DFT results

r²SCAN run on PtSi on InAlP2 (001) finished: interfacial energy σ = 0.689 J/m²
r²SCAN run on Cu on GaP (001) finished: interfacial energy σ = 1.20 J/m²
r²SCAN run on RuO2 on Si (111) finished: interfacial energy σ = -5.35 J/m²
r²SCAN run on NiAs on InAs (110) finished: interfacial energy σ = 0.802 J/m²
r²SCAN run on Pd on InGaAs2 (110) finished: interfacial energy σ = -1.35 J/m²
r²SCAN run on NiSi on GaP(001) finished: interfacial energy σ = 1.32 J/m²
r²SCAN run on Sn on Ga2AsSb(001) finished: interfacial energy σ = 0.435 J/m²
r²SCAN run on TaC on GaP (001) finished: interfacial energy σ = 0.962 J/m²
r²SCAN run on Ti on Ge(110) finished: interfacial energy σ = -1.49 J/m²
r²SCAN run on TiN on AlP (001) finished: interfacial energy σ = 1.96 J/m²
r²SCAN run on Tl on AlGaSb2(001) finished: interfacial energy σ = 0.470 J/m²
r²SCAN run on VSi2 on ZnS (001) finished: interfacial energy σ = 1.57 J/m²
r²SCAN run on TiSi2 on InAs (001) finished: interfacial energy σ = 1.09 J/m²
r²SCAN run on Ti5Si3 on GaP (001) finished: interfacial energy σ = 0.264 J/m²
r²SCAN run on Tb on CdSe (0001) finished: interfacial energy σ = -3.08 J/m²
r²SCAN run on Hf on BAs (110) finished: interfacial energy σ = -1.19 J/m²
r²SCAN run on NiGe on InGaAs2(001) finished: interfacial energy σ = 1.14 J/m²
r²SCAN run on Cu on Ge (110) finished: interfacial energy σ = 0.967 J/m²
r²SCAN run on Zr on GaP (001) finished: interfacial energy σ = -1.84 J/m²
r²SCAN run on CoSi2 on In2AsP (110) finished: interfacial energy σ = 1.40 J/m²
r²SCAN run on Y on InP (001) finished: interfacial energy σ = -4.04 J/m²
r²SCAN run on TiC on BeTe (110) finished: interfacial energy σ = 0.603 J/m²
r²SCAN run on V on InAlAs2 (110) finished: interfacial energy σ = 0.462 J/m²
r²SCAN run on PtSi on Cd2SeTe (110) finished: interfacial energy σ = 0.722 J/m²
r²SCAN run on V on Si (110) finished: interfacial energy σ = -0.0244 J/m²
r²SCAN run on K on BP(001) finished: interfacial energy σ = 0.411 J/m²
r²SCAN run on AuGa2 on In2AsP (110) finished: interfacial energy σ = 0.611 J/m²
r²SCAN run on PtSi on ZnS (110) finished: interfacial energy σ = 0.969 J/m²
r²SCAN run on ZrC on CdSe (10-10) finished: interfacial energy σ = 0.777 J/m²
r²SCAN run on PtSi on InAs(110) finished: interfacial energy σ = 0.646 J/m²
r²SCAN run on Zn on Si (110) finished: interfacial energy σ = 0.852 J/m²
r²SCAN run on Rh on ZnSe(001) finished: interfacial energy σ = 1.32 J/m²